PET-OMat-S (machine-learned potential) predicts that TiPt2Se3Te3 in P3m1 (remark: doubtful: it includes the strain energy of another functional's geometry) has a formation energy of -0.49 eV per atom.